Simulation summary

| Crystal | Symmetry | Case | Method | Remark | Result |
|---|---|---|---|---|---|
| gaseous HfCl2I⁻ | - | singlet, anion of: dichloroiodohafnium | ωB97M-V//ωB97X-D3(BJ) | - | singlet–triplet electronic energy gap (E_T − E_S) 0.30 eV |
| free-standing ZrO2 slab (parent phase: polar orthorhombic Pca21, orientation: (111), cation layers: 8) | - | polar c axis, OH⁻ groups added to the positive face and H⁺ ions to the negative face, 1 of each per 46 Å² surface cell | r2SCAN+rVV10 | not checked against measurements | mean cation q_Bader (cation layer 1 from the +P face) 2.65 e; mean cation q_Bader (cation layer 2 from the +P face) 2.68 e; mean cation q_Bader (cation layer 3 from the +P face) 2.68 e; mean cation q_Bader (cation layer 4 from the +P face) 2.68 e; mean cation q_Bader (cation layer 5 from the +P face) 2.68 e; mean cation q_Bader (cation layer 6 from the +P face) 2.68 e |
| P_ad on Ru(0001) | - | - | RPBE//rev-vdW-DF2 | the same calculation in rev-vdW-DF2 missed its lab check | formation energy ΔE_f with respect to gaseous PH3 and H2 -1.78 eV |
| polar orthorhombic (Pca21) Hf0.5Zr0.5O2 with Ca on 3.12% of the cation sites and compensating vacancies on 1.56% of the O sites | - | (111) growth plane, +1% biaxial strain, disorder represented by a single quasi-random Zr16Hf15CaO63 supercell | DFT (PBEsol) | not checked against measurements | lattice constant a 5.265 angstrom; cell parameter b 5.063 angstrom; lattice constant c 5.091 angstrom |
| sulfur solute at the Σ3[1-10](111) symmetrical tilt grain boundary in body-centered cubic molybdenum | - | best interstitial site found, one segregated atom per 0.69 nm² of boundary plane | DFT (r2SCAN) | this method missed its lab check | energy of the segregated solute minus that of the solute on a substitutional site in bulk Mo -2.29 eV |
| H-covered Si(001)-2×1 | - | reaction H* + H* → H2(g) (recombinative desorption) with one atom from each of two neighbouring top atoms that aren't dimerised (SiH-H and SiH-H), 2.36 nm² cell | transition-state theory on HSE06-D3(BJ)//r2SCAN+rVV10 | r2SCAN+rVV10 missed its lab check on barriers; a lower path may exist | decadic logarithm of the kinetic constant for passing over the barrier, k in s⁻¹, at 400 °C -6.0; decadic logarithm of the kinetic constant for passing over the barrier, k in s⁻¹, at 600 °C -1.5; decadic logarithm of the kinetic constant for passing over the barrier, k in s⁻¹, at 800 °C 1.3; decadic logarithm of the kinetic constant for passing over the barrier, k in s⁻¹, at 1000 °C 3.2 |
| Rh(PF3)4* → Rh(PF3)3* + PF3* step on Si-terminated RhSi(011), MnP prototype, with b < a < c | - | - | harmonic transition-state theory on rev-vdW-DF2 | this method missed its lab check on barriers; no saddle, as the path falls straight to the products | log10 k_fwd (s⁻¹) at 200 °C 11.7; log10 k_fwd (s⁻¹) at 300 °C 11.9; log10 k_fwd (s⁻¹) at 400 °C 12.0; log10 of the site-normalized backward rate constant in s⁻¹ at unit coverages, 300 °C -4.3 |
| ZnO (P63mc) with Sc on 2.78% of the Zn sites (1.2×10²¹ cm⁻³) | - | periodic array of neutral dopants, at the undoped r2SCAN lattice, no spin-orbit coupling | DFT (r2SCAN) | not checked against measurements | height of the Fermi level above the conduction band bottom in the undoped crystal with the same free-electron density and a uniform neutralising background 1.222 eV |
| electron-impact dissociative attachment of HSCH2CH2SH gas forming HSCH2CH2S and H⁻ | - | parent molecule: 1,2-ethanedithiol | r2SCAN-D4//ωB97X-D3(BJ) | not checked against measurements | thermodynamic threshold energy at 0 K 2.89 eV |
| a-SiCN:H with 21 at.% H (modeled as Si46N32C26H28) | - | reaction Si-C + HF → Si-F + H-C of one molecule with one Si-C bond, lowest value found among bonds of this type | rev-vdW-DF2 on r2SCAN+rVV10 geometries | barely checked against measurements; the glass is a bond-switching model; this glass's gap and easiest reactions may be those of defects; probably about 0.2 eV too low, to judge by coupled cluster on molecules | saddle-point energy (isolated molecule + pristine glass taken as zero) 0.27 eV |
| low-density amorphous structure of InGaZnO4 at 5.24 grams per cubic centimetre | - | O atom (neighbours In at 2.09 Å (which has 4 O), In at 2.20 Å (6 O), In at 2.28 Å (5 O), In at 2.33 Å (6 O); 3.49 Å from the defect) at an O vacancy (charge +1; the missing O was bonded to 1 In, 1 Ga and 1 Zn; nearest metals Ga at 1.7 Å, In at 2.2 Å, Zn at 3.0 Å, Zn at 3.4 Å and Zn at 3.8 Å) | HSE06 on r2SCAN geometries | not checked against measurements; a learned potential made the glass; this form is never the stable one in HSE06 | oxygen-17 isotropic hyperfine coupling (HFC) -21.8 MHz; smallest-magnitude principal value of the ¹⁷O hyperfine tensor -10.7 MHz; intermediate-magnitude principal value of the ¹⁷O hyperfine tensor -10.8 MHz; principal ¹⁷O hyperfine coupling constant of largest magnitude -44.0 MHz |
| subsurface oxygen occupying an interstitial position in Nb(110) | - | O: 1.6 at./nm², strongest-binding site 2.15–4.3 Å deep | rev-vdW-DF2 | this method missed its lab check on pure metals | absorption energy (O referenced to gas-phase H2O − H2, negative = exothermic) -1.70 eV; E − E(O on surface) 0.79 eV |
| amorphous ternary oxide containing gallium and zinc in a mole ratio of 1 to 1 | - | O atom (bonded to 2 Ga and 1 Zn at 1.81 to 1.96 Å), defect-free, melt-quenched sample 2 | HSE06 on r2SCAN geometries | such values missed their lab check; a learned potential made the glass | electric quadrupole coupling constant C_Q of the O-17 nucleus 5.26 MHz |
| H + NiCl2 → HCl + NiCl (abstraction, gas phase) | - | - | ωB97X-D3(BJ) | - | q_Hirshfeld(Ni) in product 1 0.33 e; H–Cl internuclear separation for the new bond in the second-listed product 1.28 angstrom; Mayer bond order of the new H-Cl bond in the second product 0.99 |
| gas-phase reaction [GaH2(SH)]2 → 2 GaH2(SH) | - | - | a collision-limit estimate on r2SCAN-D4//PBE0-D3(BJ) | not checked against measurements | log10 of an upper bound on the high-pressure rate constant in s⁻¹ at 200 °C 4.8; log10 of an upper bound on the high-pressure rate constant in s⁻¹ at 300 °C 7.2; log10 of an upper bound on the high-pressure rate constant in s⁻¹ at 400 °C 8.9 |
| Ga vacancy near the interface of Al2O3 on GaN(0001) | - | depth 0.8 Å in GaN, interface 1 = Ga-polar (0001) GaN meeting Al2O3, 3 N + 1 O nearest neighbours | hybrid DFT (HSE06) | one site in one model; this method missed its lab check | isotropic N-14 hyperfine coupling constant of the atom with the largest spin density, charge state -1 17.9 MHz |
| amorphous In-Ga-Zn oxide (In:Ga:Zn = 1:1:4) | - | Ga atom (bonded to 4 O; 3.91 Å from the defect) at interstitial H (charge -1; as a hydroxyl; nearest metals Zn at 2.4 Å, Zn at 2.6 Å, Zn at 2.6 Å, Ga at 2.7 Å and In at 2.7 Å) | HSE06 on r2SCAN geometries | such values missed their lab check; a learned potential made the glass; the structure isn't a minimum in HSE06; it may ionize in a larger cell; metals trap two of the electrons, and in HSE06 such forms are almost never as stable as charge +1; the sign means little, as η is near 1 | ⁷¹Ga QCC (C_Q) 10.5 MHz |
| (100) HfF4 with one additional HfF4 unit | - | reaction Hf* + PMe3(g) → Hf(PMe3)* at the added Hf atom (originally bonded to 6 F), lateral cell area of 1.52 nm² | r2SCAN+rVV10 | not checked against measurements | reaction energy of the ligand uptake step -1.58 eV |
| corundum (Al2O3) | - | aluminum-site silver (AgAl), most favourable atomic arrangement for each defect charge | hybrid DFT (HSE06) | the supercell may bias an open shell's anisotropy; not checked against measurements | formation energy relative to the unstrained crystal at -1.5% hydrostatic volume strain, defect charge 0 223 meV; formation energy relative to the unstrained crystal at +1.5% hydrostatic volume strain, defect charge 0 -216 meV; ΔE_form (-2% biaxial strain, (001) plane, q = 0) 485 meV; ΔE_form (+2% biaxial strain, (001) plane, q = 0) -480 meV; ΔE_form (-1% strain, uniaxial stress ∥ [100], q = 0, most stable orientation) 85 meV; ΔE_form (+1% strain, uniaxial stress ∥ [100], q = 0, most stable orientation) -84 meV |
| amorphous ternary oxide containing indium and gallium in a mole ratio of 1 to 1 | - | metal with a share of the trapped electrons at an O vacancy holding one H (charge -1; with two electrons trapped on metals) | LAK ΔSCF on r2SCAN geometries | not checked against measurements; a learned potential made the glass; without the cell's charged background, about 0.2 eV higher per unit of positive charge; some sites may ionize in a larger cell; most sites are probably less stable than at charge +1 | Ga 2p BE shift vs. the defect-free film's Ga mean (average of 4 Ga sites) -0.45 eV; Ga 2p binding energy minus its mean value in the defect-free film (minimum over 4 Ga sites) -0.53 eV; Ga 2p core-level binding energy shift relative to the Ga average in the defect-free film (maximum over 4 sites where the atom is Ga) -0.36 eV; In 3d BE shift vs. the defect-free film's In mean (average of 13 In sites) -0.51 eV; In 3d binding energy minus its mean value in the defect-free film (minimum over 13 In sites) -1.10 eV; In 3d core-level binding energy shift relative to the In average in the defect-free film (maximum over 13 sites where the atom is In) -0.15 eV |
| substitutional Cl at the Al site of the Σ5 (310)[001] symmetric tilt grain boundary in CsCl-type RuAl | - | 0.84 nm² per solute atom | RPBE | not checked against measurements | Δ(2γ_int) per solute atom in the Rice-Wang model, solute at its most stable site on either fracture surface (negative = embrittling) -2.91 eV |
| ordered Ge0.25Si0.75 | P-4m2 | interstitial hydrogen (H_i), atomically ordered alloy | hybrid DFT (HSE06) | a lower state may be missing; this method missed its lab check | ε(−/+) − E_v 0.58 eV; E_c − ε(−/+) 0.35 eV |
| O vacancy in amorphous In–Ga–Zn–O with a cation ratio In:Ga:Zn of 1:3:6 | - | E_F at the CBM, referenced to ½O2 | DD-PBE0 | a learned potential made the glass; not checked against measurements | formation energy standard deviation among defect sites, charge +2 0.70 eV |
| reaction Al(acac)(CH3)2* → Al(acac)(CH3)* + CH3* on Rh(211) | - | acac: acetylacetonate | r2SCAN+rVV10//rev-vdW-DF2 | this method puts whole depositions too far uphill; the slab's lower magnetic state isn't used | ΔE_rxn (species adsorbed separately) -1.36 eV |
| gaseous MoCl5(NMe3)⁻ | - | anion of: pentachloro(trimethylamine)molybdenum | ωB97M-V//ωB97X-D3(BJ) | - | ground-state spin multiplicity (2S + 1) 3 |
| free pair of neutral neon and indium atoms | - | pair energy minus the sum of the isolated-atom energies, lowest state found | scalar-relativistic PBE0 | not checked against measurements | interatomic potential at 3 Å 0.030 eV |
| SiH2CH2CHCH2 adsorbed on the Co/Si termination of CoSi(100) | - | - | rev-vdW-DF2 | - | length of the longest Si-H bond within the adsorbed species 1.77 angstrom |
| amorphous phase of In-Ga-Zn-O with 4:1:1 cation stoichiometry | - | In atom (bonded to 5 O; to 6 O without the defect; 2.41 Å from the defect) at an O vacancy holding two H (charge +2; as one H on metal and a hydroxyl; the missing O was bonded to 3 In and 1 Zn; nearest metals Zn at 1.9 Å, In at 2.1 Å, In at 2.2 Å, In at 2.4 Å and In at 3.6 Å) | DFT (r2SCAN) | not checked against measurements; a learned potential made the glass; without the cell's charged background, about 0.2 eV higher per unit of positive charge; with the core hole its sign may differ | initial-state In 1s core-level shift (CLS) from the mean In binding energy in the defect-free film 0.57 eV; initial-state indium 1s core-electron binding energy minus that of the same atom without the defect 0.43 eV |
| gas-phase ion-pair formation e⁻ + ZnEtF → ZnF⁻ + C2H5⁺ + e⁻ | - | - | ωB97M-V//ωB97X-D3(BJ) | not checked against measurements | thermodynamic threshold energy at 0 K 9.04 eV |
| a-Ga2O3 | - | H atom (nearest O at 0.991 and 1.82 Å; its O has Ga at 1.87 Å (which has 4 O), Ga at 1.96 Å (5 O)) at an O vacancy holding two H (charge +1; as one H on metal and a hydroxyl; the missing O was bonded to 3 Ga; nearest metals Ga at 2.0 Å, Ga at 2.2 Å, Ga at 2.6 Å, Ga at 2.7 Å and Ga at 2.9 Å) | HSE06 on r2SCAN geometries | a learned potential made the glass; this form is never the stable one in HSE06 | s-projected atomic spin population (PAW sphere) 0.005 electrons |
| wurtzite GaN with Mg on 6.25% of the cation sites and Mo on 2.08% of the cation sites | - | stress-free, one quasi-random Ga44Mg3MoN48 cell | r2SCAN+rVV10 | not checked against measurements | lattice constant a 3.194 angstrom; lattice constant c 5.184 angstrom |
| Zn in place of Al at the 180° domain wall on (11-20) in wurtzite AlN | - | the armchair inversion boundary, charge -1, one defect per 107 Å² of wall, wall moving held flat | LDA on r2SCAN+rVV10 geometries | not checked against measurements; uncorrected for its images' field, which can attract the wall | activation energy for the domain wall to step through the defect (easier direction) 1.866 eV; activation energy of the single wall step that crosses the defect, taken in the harder direction 1.866 eV; maximum cumulative energy rise as the domain wall passes the defect, easier direction 2.000 eV; overall activation energy for the domain wall to cross the defect, harder direction 2.000 eV |